Calculated properties

Crystal	Symmetry	System	Functional	Remark	Result
gas-phase reaction Ge(OH)2 → Ge(OH) + OH	-	-	a collision-limit estimate on CCSD(T)//PBE0-D3(BJ)	not checked against measurements	log10 of an upper bound on the high-pressure rate constant in s⁻¹ (200 °C) -31.1; log10 of an upper bound on the high-pressure rate constant in s⁻¹ (300 °C) -22.6; log10 of an upper bound on the high-pressure rate constant in s⁻¹ (400 °C) -16.6
scandium-doped ZrO2 in the polar Pca2_1 phase, Sc on 6.25% of cation sites with compensating V_O on 1.56% of O sites	-	coherent with the (111) plane of the polar phase at -3% biaxial strain, in its own most stable orientation, one SQS supercell (Zr30Sc2O63)	r2SCAN+rVV10	-	effective coordination number of Sc 6.3; mean bond length of Sc 2.116 Å; effective coordination number of Zr 6.7; mean bond length of Zr 2.121 Å; effective coordination number of O 3.4; mean bond length of O 2.120 Å
alpha-quartz SiO2	P3221	interstitial O next to interstitial O, charge +1, spin 1/2, about C2 symmetry, nucleus: O with 1 O at 1.16 Å, part of the defect and with the most spin, mean of 2 alike	PBEsol on HSE06 geometries	-	isotropic ¹⁷O hyperfine coupling a -11.6 MHz; axial ¹⁷O hyperfine coupling b (A∥ = a + 2b) -83.3 MHz; quadrupole coupling eQVzz/h of ¹⁷O 8.32 MHz; net spin on the atom (in its Voronoi cell) 0.485 electrons
pair of neutral H and Nb atoms in vacuum	-	zero of energy at infinitely separated atoms, lowest electronic state obtained	scalar-relativistic PBE0	not checked against measurements	interaction energy (0.6 Å apart) 63.76 eV; interaction energy (0.7 Å apart) 37.38 eV; interaction energy (0.8 Å apart) 22.24 eV; interaction energy (0.9 Å apart) 13.12 eV; interaction energy (1 Å apart) 7.382 eV; interaction energy (1.1 Å apart) 3.653 eV
the first transition state in the aqueous cleavage of the Si-N bond of Si(OSi(OH)3)(OH)2-NHSiH3 (a cluster model of nitride with silica on it) by H3PO4	-	3 further explicit waters, etchant at 1 mol/L, associative path; at this point: Si-O forms	B3LYP-D4/C-PCM	-	Si-N distance (bond to the leaving group) 1.843 Å; magnitude of the imaginary frequency 44 cm-1; Si-O distance (forming bond) 2.757 Å; angle between the forming bond and the bond to the leaving group 171 degrees
H3PO4 attack on cluster-modeled low-k organosilicate (Si(CH3)(OH)2-OSiH3) in water with Si-O bond rupture	-	microsolvated by 3 extra waters, 1 mol/L etchant, associative route	PBE0-D3(BJ)/SMD//B3LYP-D4	this method missed its lab check	Gibbs energy of the reactant complex relative to the separated reactants (25 °C) 14.2 kJ/mol; Gibbs energy of the first transition state relative to the separated reactants (Si-O forms, 25 °C) 72.2 kJ/mol; Gibbs energy of the intermediate relative to the separated reactants (adduct, 25 °C) 66.3 kJ/mol; Gibbs energy of the second transition state relative to the separated reactants (Si-O breaks and H transfer, 25 °C) 82.2 kJ/mol; Gibbs energy of the product complex relative to the separated reactants (25 °C) 14.3 kJ/mol
C_Si–H complex near the interface between SiO2 and the polar faces of 4H-SiC	-	5.8 Å inside 4H-SiC from interface 1, SiO2/4H-SiC on the (0001) Si face	HISS	one site in one model; the passivant doesn't stay bonded at the defect; not checked against measurements	passivation reaction energy (negative if exothermic) exchanging atoms with H2 molecules (Fermi level at mid-gap of 4H-SiC) 0.21 eV
aluminum- and gadolinium-doped Pca2_1 HfO2 with the two dopants on 3.12% and 3.12% of the cation sites respectively and 1.56% of the O sites vacant for charge compensation	-	stress-free, one Hf30AlGdO63 SQS, monodomain, 1 = long axis, 3 = polarization direction with fluorite as the nonpolar reference	DFT (PBEsol)	not checked against measurements	piezoelectric constant e33 -1.39 C/m²; piezoelectric constant e31 -1.67 C/m²; piezoelectric constant e32 -1.38 C/m²; piezoelectric constant e15 -0.21 C/m²; piezoelectric constant e24 0.72 C/m²